{"compound": "intermetallic Y3IrNi2Al3", "space_group": "P31m", "system": "neutral aluminum self-interstitial, supercell size: 27 atoms", "method": "r²SCAN", "largest atomic shift in the host crystal [Å]": 2.227}
{"compound": "Al2Ga3B3P8", "space_group": "P222", "system": "neutral phosphorus vacancy (next to 1 B), supercell size: 32 atoms", "method": "r²SCAN", "largest atomic shift in the host crystal [Å]": 0.481}
{"compound": "indium gallium aluminum arsenide (InGa2AlAs4)", "space_group": "C2/m", "system": "neutral indium vacancy, supercell size: 32 atoms", "method": "GGA-PBEsol", "largest atomic shift in the host crystal [Å]": 0.523}
{"compound": "BaRh2Zn2", "space_group": "I4/mmm", "system": "neutral Rh interstitial, 25-atom cell", "method": "GGA-PBEsol", "largest atomic shift in the host crystal [Å]": 0.458}
{"compound": "francium silver fluoride (Fr2AgF6)", "space_group": "Fm-3m", "system": "neutral interstitial copper atom, supercell size: 36 atoms", "method": "r²SCAN", "largest atomic shift in the host crystal [Å]": 0.714}
{"compound": "LaNi3GaB", "space_group": "P-31m", "system": "neutral B-on-Ni antisite, 36-atom cell", "method": "r²SCAN", "largest atomic shift in the host crystal [Å]": 0.114}
{"compound": "yttrium scandium indium nitride (YScInN3)", "space_group": "P2/m", "system": "neutral nitrogen self-interstitial, supercell size: 24 atoms", "method": "r²SCAN", "largest atomic shift in the host crystal [Å]": 0.618}
{"compound": "La3GeSe2", "space_group": "Immm", "system": "neutral lanthanum self-interstitial, supercell size: 30 atoms", "method": "r²SCAN", "largest atomic shift in the host crystal [Å]": 0.382}
{"compound": "In4NAs3", "space_group": "P-4m2", "system": "neutral indium vacancy (next to 2 N), supercell size: 32 atoms", "method": "r²SCAN", "largest atomic shift in the host crystal [Å]": 0.410}
{"compound": "copper disulfide", "space_group": "R-3m", "system": "neutral copper antisite on the sulfur site, supercell size: 24 atoms", "method": "r²SCAN", "largest atomic shift in the host crystal [Å]": 0.159}
{"compound": "cesium palladium telluride (CsPdTe)", "space_group": "C2/m", "system": "neutral cesium vacancy, supercell size: 36 atoms", "method": "r²SCAN", "largest atomic shift in the host crystal [Å]": 0.299}
{"compound": "platinum indium phosphide (Pt4InP)", "space_group": "P4/mmm", "system": "neutral platinum vacancy, supercell size: 24 atoms", "method": "r²SCAN", "largest atomic shift in the host crystal [Å]": 0.141}
{"compound": "sodium mercury fluoride (Na3HgF6)", "space_group": "R3", "system": "neutral interstitial copper atom, supercell size: 30 atoms", "method": "r²SCAN", "largest atomic shift in the host crystal [Å]": 1.778}
{"compound": "W3TaS4Se4", "space_group": "Imm2", "system": "neutral tantalum self-interstitial, supercell size: 24 atoms", "method": "r2SCAN+D3(BJ)", "remark": "doubtful: the cells may differ in a second way, such as a distortion that only some of them made, so their differences needn't come from the stated change", "largest atomic shift in the host crystal [Å]": 0.923}
{"compound": "In6N4PAs", "space_group": "P3m1", "system": "neutral indium vacancy (site 3 of 6), supercell size: 36 atoms", "method": "r²SCAN", "largest atomic shift in the host crystal [Å]": 0.572}
{"compound": "strontium molybdenum fluoride (SrMoF6)", "space_group": "P312", "system": "neutral fluorine self-interstitial, supercell size: 24 atoms", "method": "r²SCAN", "remark": "doubtful: the result may have an error that comes from the set-up or the analysis", "largest atomic shift in the host crystal [Å]": 2.078}